DFT results

Ir(111)-(2×2) with 0.25 ML of O in fcc sites, surface Ir atom (bonded to O and 9 Ir, and to Zr of the adsorbate; 1.3 Å below the adsorbate-free surface's top heavy atom) beside intact adsorbed Zr(NMe2)4, at a coverage of 0.98/nm² / PBEsol ΔSCF on r2SCAN+rVV10 geometries (remark: its lab check passed, but had no case like this) / Fermi-referenced Ir 4f7/2 XPS binding energy calibrated to a single measured peak: 60.72 eV / ΔBE(Ir 4f7/2) vs. the substrate peak: -0.09 eV